First-principles data

formula & space group & case & method & remark & result \\
\hline
triclinic LaY5Ni4Au4 & P1 & - & MACE-MPA-0 (machine-learned potential) & - & modulus of rigidity (Hill average) 25.48 GPa; isotropic Young's modulus in the Voigt–Reuss–Hill (VRH) scheme 68.79 GPa; frequency of the highest optical mode at Γ in the computed cell 217.6 cm⁻¹; mixing energy relative to La3Ni2Au2 and Y3Ni2Au2 in the C2/m structure 6.153 meV per atom; ν_VRH 0.350; speed of sound (longitudinal, polycrystalline) 3.570 km s⁻¹ \\
monoclinic GeBiSbTe4 & C2/m & 2D sheet, 1L nanosheet & LDA & doubtful & harmonic mean of the directional hole effective masses 0.475 m0 \\
4H-Ge & P63/mmc & Re substituting for Ge (site 2 of 2), 1 in 32 & r2SCAN & doubtful: two programs disagree under PBEsol & change in average atomic volume 0.107 % \\
tetragonal ScHfAg4 & P4/mmm & (110)-oriented surface, d_slab = 9.9 Å & HSE06 & - & work function Φ 4.3 eV \\
rhombohedral AgCu & R-3m & (11-20)-oriented surface, d_slab = 6.9 Å & rMS-RPBEl & doubtful: it includes the strain energy of another functional's geometry & surface formation energy 1.1 J/m² \\
monoclinic CaIrNi & C2/m & neutral Ir on the Ni site (IrNi), supercell size: 36 atoms & HSE06 & - & density of states within about 0.4 eV of the Fermi energy 0.437 states/eV per atom \\
monoclinic InGa3Se4Te2 & Cm & - & Hartree-Fock & - & calculated largest eigenvalue gap in the neighborhood of the Fermi level 7.370 eV; calculated HOMO-LUMO gap 7.370 eV \\
ZrTiPd2Cu2Al2 & P-4m2 & neutral Ti-on-Zr antisite, 32-atom cell, from the pure elements & r2SCAN & - & formation energy 0.3 eV \\
cubic ZrTiZn4 & F-43m & neutral Ti on the Zr site (TiZr), 24-atom cell, μi = μi(pure element) & r2SCAN & - & formation energy 0.4 eV \\
Ba3Ag5 & - & film, in (110) orientation,, ~9 Å thick, outermost Ba replaced by Ca & AM05 & - & density of states within about 0.2 eV of the Fermi energy 0.464 states/eV per atom \\
CuV2O6 & P-1 & (110) surface, 12.8 Å film & PBEsol & - & maximum local spin moment 0.580 μB \\
orthorhombic Ni4CuRhAl8 & Cmmm & - & BEEF-vdW & doubtful: it includes the strain energy of another functional's geometry & mixing energy relative to Ni2CuAl4 and Ni2RhAl4 in the I4/mmm structure 13.26 meV per atom \\
tetragonal Ta3Te2 & I4/mmm & 2D sheet, 2L & rVV10 & - & work function Φ 3.8 eV \\
Y2Co2IrRh & C2/m & - & MACE-MPA-0 (machine-learned potential) & not the ground state & bulk modulus K 128 GPa \\
Hf3Ti2In & - & film, in (010) orientation,, approximately 13 Å in thickness, {110}-oriented in the parent tetragonal frame, zirconium in place of the outermost titanium & optPBE-vdW & - & work function Φ 4.3 eV \\
tetragonal La8Ge5Sb & I-4 & neutral La vacancy (VLa) (3-fold site), supercell size: 28 atoms & HSE06 & doubtful & density of states within about 0.4 eV of the Fermi energy 0.357 states/eV per atom \\
Zr2PdNi2 & - & film, in (100) orientation,, thickness t ≈ 10 Å (ordered-cell indices), Au substitution at the outermost Ni sites & PBEsol & - & nearest-neighbor distance averaged over all atoms 2.566 Å; vertical height h between the lowest and highest atoms 9.206 Å; dNN between a substituted site and the rest of the film 2.653 Å \\
Ti3Pd2PtGe2Si & Amm2 & - & r2SCAN & - & mixing energy relative to Ti3Pd3Ge2Si and Ti3Pt3Ge2Si in the P-62m structure -5.097 meV per atom \\
Ti4Rh4As3P & P-43m & - & PET-OMAD-S (machine-learned potential) & - & bulk modulus K 166 GPa \\
YPtGa4 & Cmcm & (110) surface, 12.2 Å film & r2SCAN & - & nearest-neighbor distance averaged over all atoms 2.602 Å; slab thickness between the outermost nuclei 11.34 Å; smallest interatomic separation 2.438 Å \\
trigonal CsPbTlBr6 & P312 & - & PBEsol+D3(BJ) & doubtful: it includes the strain energy of another functional's geometry & heat of formation -1.2 eV atom⁻¹ \\
monoclinic SnGe3S2Te2 & Pm & Ge-site Sb (SbGe) (next to 1 S), sublattice concentration 1/12 & PBEsol & - & a-axis length 6.073 Å; unit-cell parameter b 4.040 Å; cell length c 8.207 Å; average nearest-neighbor distance at the doped site 2.545 Å; change in average atomic volume 0.469 % \\
rhombohedral In4Al3P6As & R3m & neutral P on the In site (PIn) (site 2 of 4), supercell size: 42 atoms & HSE12s & - & calculated largest eigenvalue gap in the neighborhood of the Fermi level 0.567 eV; calculated HOMO-LUMO gap 0.567 eV \\
orthorhombic perovskite ZnGeO3 & - & Zn-site Ag (AgZn), sublattice concentration 1/8 & r2SCAN & - & calculated largest eigenvalue gap in the neighborhood of the Fermi level 1.203 eV; calculated HOMO-LUMO gap 0.606 eV \\
SnHg3Se4 & Pmn21 & - & SCAN+rVV10 & doubtful: it includes the strain energy of another functional's geometry & heat of formation -0.1 eV atom⁻¹ \\
orthorhombic WRh5 & Amm2 & - & PET-MAD-S 1.6 (machine-learned potential) & - & modulus of rigidity (Hill average) 113.1 GPa; isotropic Young's modulus in the Voigt–Reuss–Hill (VRH) scheme 295.8 GPa; ν_VRH 0.308; speed of sound (longitudinal, polycrystalline) 5.441 km s⁻¹; transverse elastic wave velocity in the polycrystal 2.867 km s⁻¹; Debye temperature from elastic constants 395.5 K \\
triclinic Ba2NiTe4O10Cl2 & P-1 & O-site As (AsO) (site 5 of 5), sublattice concentration 1/20 & BEEF-vdW & - & cell spin magnetic moment 2.998 μB; maximum local spin moment 1.526 μB \\
MnFe3Te4 & P-43m & - & HSE06 & not the ground state; doubtful: it includes the strain energy of another functional's geometry & heat of formation 0.1 eV atom⁻¹ \\
Sc6BiO12 & R-3 & (10-11) surface, 11.9 Å film & HSEsol & - & density of states within about 0.2 eV of the Fermi energy 0.247 states/eV per atom \\
trigonal Ni3AuInBi & P3m1 & - & PBEsol & - & density of states within about 0.4 eV of the Fermi energy 0.568 states/eV per atom \\
trigonal Cd5HgS3Se3 & P3m1 & neutral Se vacancy (VSe) (next to 1 Cd and 3 Hg), 48-atom cell, μi = μi(pure element) & PBEsol & - & formation energy 1.8 eV \\
monoclinic SrV2O6 & C2/m & - & PBEsol & doubtful & conduction-band effective mass 1.83 m0 \\